When silver scandium iodide (AgScI4) in I-4 (at 3 GPa) is calculated with DFT-r2SCAN, the lattice parameter a is 6.102 Å, the unit-cell edge length c is 11.42 Å, the theoretical density is 5.157 g/cm³, the avg. NN distance r_NN is 2.711 Å and the average of the 4 shortest interatomic distances from the Sc site is 2.698 Å.

When Li5HF4 in R-3m (+3% (0001) biaxial strain) is calculated with DFT-r2SCAN, the lattice parameter a is 2.907 Å, the unit-cell edge length c is 34.36 Å, the theoretical density is 2.212 g/cm³, the avg. NN distance r_NN is 2.030 Å, the min. F–1NN distance is 2.027 Å and the longest F–neighbour distance in the first coordination sphere is 2.028 Å.

We ran DFT-r2SCAN on W2GeSi3 in Amm2 and found that its lattice parameter a is 4.583 Å, its b-axis lattice constant is 4.583 Å, its unit-cell edge length c is 7.896 Å, its theoretical density is 10.51 g/cm³ and its avg. NN distance r_NN is 2.603 Å.

We ran r²SCAN+D3(BJ) on bismuth indium sulfide (BiInS3) in Cmc21 and found that its lattice parameter a is 4.061 Å, its b-axis lattice constant is 20.08 Å, its unit-cell edge length c is 6.556 Å, its theoretical density is 5.218 g/cm³, its avg. NN distance r_NN is 2.524 Å and its mean Bi–neighbor distance (6 nearest neighbors) is 2.819 Å.

We ran DFT-HSE06 on mercury magnesium selenide (HgMgSe2) in Pmc21 (+1.2% (001) biaxial strain) and found that its lattice parameter a is 4.360 Å, its b-axis lattice constant is 7.478 Å, its unit-cell edge length c is 6.935 Å, its theoretical density is 5.622 g/cm³, its avg. NN distance r_NN is 2.613 Å and its min. Hg–1NN distance is 2.682 Å.

Measurements on unstrained In2O3 (cubic, Ia-3) find a density of 7.18 g/cm³ (298 K). When indium oxide (In2O3) in C2/m (-3% uniaxial deformation along [100]) is calculated with DFT-HSE06, the lattice parameter a is 13.27 Å, the b-axis lattice constant is 3.336 Å, the unit-cell edge length c is 8.380 Å, the theoretical density is 7.601 g/cm³, the avg. NN distance r_NN is 2.115 Å and the min. In–1NN distance is 2.048 Å.

When Cd4SSeTe2 in P-42m is calculated with DFT-r2SCAN, the lattice parameter a is 6.294 Å, the unit-cell edge length c is 6.254 Å, the theoretical density is 5.468 g/cm³, the avg. NN distance r_NN is 2.657 Å and the mean Cd–neighbor distance (4 nearest neighbors) is 2.723 Å.

Measurements on unstrained ZrGeO4 (scheelite, I41/a) find a = 4.871, c = 10.57 Å. When ZrGeO4 in I41/a (+0.75% biaxial strain in the (001) plane) is calculated with DFT-HSE06, the lattice parameter a is 4.898 Å, the unit-cell edge length c is 10.49 Å, the theoretical density is 6.015 g/cm³, the avg. NN distance r_NN is 1.837 Å, the min. O–1NN distance is 1.773 Å and the longest O–neighbour distance in the first coordination sphere is 1.773 Å.

When magnesium zinc oxide (Mg3ZnO4) in P-43m is calculated with DFT-r2SCAN, the lattice parameter a is 4.555 Å, the theoretical density is 3.554 g/cm³ and the avg. NN distance r_NN is 1.969 Å.

When Al3PSb2 in P3m1 (at 4.5 GPa) is calculated with DFT-PBEsol, the lattice parameter a is 4.095 Å, the unit-cell edge length c is 10.09 Å, the theoretical density is 4.030 g/cm³, the avg. NN distance r_NN is 2.463 Å, the min. Sb–1NN distance is 2.557 Å and the longest Sb–neighbour distance in the first coordination sphere is 2.601 Å.

We ran r²SCAN+D3(BJ) on InGaSSe in R3m (-2% (0001) biaxial strain) and found that its lattice parameter a is 3.712 Å, its unit-cell edge length c is 24.63 Å, its theoretical density is 5.009 g/cm³, its avg. NN distance r_NN is 2.475 Å, its min. Se–1NN distance is 2.580 Å and its longest Se–neighbour distance in the first coordination sphere is 2.580 Å.

We ran DFT-r2SCAN on the Ta-Ir compound TaIr2 in P2/m and found that its lattice parameter a is 3.924 Å, its b-axis lattice constant is 3.866 Å, its unit-cell edge length c is 6.330 Å, its theoretical density is 20.57 g/cm³, its avg. NN distance r_NN is 2.722 Å and its mean Ir–neighbor distance (12 nearest neighbors) is 2.775 Å.